Computed values

Task: estimate the DFT (PBEsol) result for Zn2MgBa (R3m).
Answer: density of states within about 0.2 eV of the Fermi energy 0.747 states/eV per atom, Fermi velocity averaged over the Fermi surface 3.893 10⁵ m/s, modulus of rigidity (Hill average) 16.09 GPa, aggregate Young's modulus Y (VRH) 41.35 GPa, C11 73.15 GPa and C12 19.76 GPa

Task: estimate the SCAN result for Zr2Ba2S5 (P4/mmm).
Answer: density of states within about 0.2 eV of the Fermi energy 0.406 states/eV per atom

Task: estimate the DFT (PBEsol) result for Ni2Hf2SiGe3 (Amm2).
Answer: density of states within about 0.2 eV of the Fermi energy 0.313 states/eV per atom

Task: estimate the SCAN result for Co5Pd (P4/mmm) (+3% biaxial strain in the (110) plane).
Answer: density of states within about 0.2 eV of the Fermi energy 0.687 states/eV per atom, spin polarisation near the Fermi level -57.56 % and largest local spin magnetic moment μ_spin 1.967 μB

Task: estimate the DFT-LDA result for Hg4Au (I4/mmm).
Answer: density of states within about 0.2 eV of the Fermi energy 0.401 states/eV per atom

Task: estimate the DFT-LDA result for bromine (Br) (I4/mmm).
Answer: density of states within about 0.2 eV of the Fermi energy 0.402 states/eV per atom and Fermi velocity averaged over the Fermi surface 13.33 10⁵ m/s

Q: What does DFT (PBEsol) give for LaZn4Ga2 (Cmmm) (at 20 GPa)?
A: The density of states within about 0.2 eV of the Fermi energy is 0.251 states/eV per atom.

Q: What does DFT-LDA give for Nb5Se2 (I4/mmm) (remark: doubtful)?
A: The density of states within about 0.2 eV of the Fermi energy is 0.757 states/eV per atom.

Q: What does vdW-DF2 give for Pt2Nb3Hf3 (Pmm2) (-3% uniaxial strain along [010])?
A: The density of states within about 0.2 eV of the Fermi energy is 0.741 states/eV per atom, the E_strain is 14.78 meV per atom and the uniaxial stress (+ tensile, − compressive) is -8.138 GPa.

Task: estimate the DFT (PBEsol) result for NbNaCs2OBr5 (I4mm) (remark: doubtful: the average over energy may be far from the value at the Fermi level itself, and can even change the other way).
Answer: density of states within about 0.2 eV of the Fermi energy 0.465 states/eV per atom

Task: estimate the DFT-LDA result for Li3PdGa2Al3 (P-62m) (remark: doubtful).
Answer: density of states within about 0.2 eV of the Fermi energy 0.283 states/eV per atom

Q: What does SG4 give for PtTi3B4 (Pmmm)?
A: The density of states within about 0.2 eV of the Fermi energy is 0.317 states/eV per atom.